With GFN1-xTB (tight binding), we obtain for In2Al2NAs3 [#156] (remark: without LO-TO splitting) a top zone-centre optical mode of 442 cm-1.
Calculations on K3F2Br [Immm] (+4.5% uniaxial strain along [100]) with hybrid DFT (HSE06) (remark: without LO-TO splitting) yield a top zone-centre optical mode of 216 cm-1.
Calculations on GeNb3C3Sn [#25] (+1.5% biaxial strain in the (001) plane) with rVV10 (remark: without LO-TO splitting) yield a top zone-centre optical mode of 611 cm-1.
With DFT (r2SCAN), we obtain for CsHgBiBr3Cl3 [#1] (on the lattice of RbHgBiBr3Cl3) (remark: without LO-TO splitting) a top zone-centre optical mode of 253 cm-1.
With PET-OMat-S (machine-learned potential), we obtain for CoPt2Sn [#123] (on the lattice of RhPt2Sn) (remark: without LO-TO splitting) a top zone-centre optical mode of 170 cm-1.
With rVV10, we obtain for Te4Sb3AsCl4 [#8] (-2% biaxial strain in the (001) plane) (remark: without LO-TO splitting) a top zone-centre optical mode of 200 cm-1.
Calculations on 2H-BaNiO3 [#194] (-3% uniaxial strain along [0001], other dimensions held) with DFT (r2SCAN) (remark: without LO-TO splitting) yield a top zone-centre optical mode of 681 cm-1.
With DFT (PBEsol), we obtain for HfFe4Pd [#216] (remark: without LO-TO splitting) a top zone-centre optical mode of 373 cm-1.
Calculations on LaAsO3 [#160] with SevenNet-0+D3(BJ) (machine-learned potential) (remark: without LO-TO splitting) yield a top zone-centre optical mode of 697 cm-1.
With DFT (r2SCAN), we obtain for CsAg2RhF6 [R-3] (remark: without LO-TO splitting) a top zone-centre optical mode of 516 cm-1.
With PET-MAD-S 1.6 (machine-learned potential), we obtain for Ta7In [#225] (remark: without LO-TO splitting) a top zone-centre optical mode of 186 cm-1.
With DFT (r2SCAN), we obtain for rutile GeO2 [P42/mnm] (+6.75% shear strain between [001] and [110]) (remark: without LO-TO splitting) a top zone-centre optical mode of 860 cm-1. In the lab, unstrained GeO2 (rutile, P42/mnm) shows a highest zone-centre phonon of 870 cm⁻¹ (single crystal, B2g, Raman).
With MACE-MPA-0 (machine-learned potential), we obtain for ordered In0.6Al0.4As [#160] (+4.5% uniaxial strain along [0001]) (remark: without LO-TO splitting) a top zone-centre optical mode of 315 cm-1.
With HISS, we obtain for LaHfCu2 [#123] (on the lattice of LaHfRh2) (remark: without LO-TO splitting) a top zone-centre optical mode of 166 cm-1.
With hybrid DFT (HSE06), we obtain for Fr5CuO2Te [#123] (-1% biaxial strain in the (110) plane) (remark: without LO-TO splitting) a top zone-centre optical mode of 604 cm-1.
With PET-OMAD-S (machine-learned potential), we obtain for CaAl2Te4 [#97] (remark: without LO-TO splitting) a top zone-centre optical mode of 337 cm-1.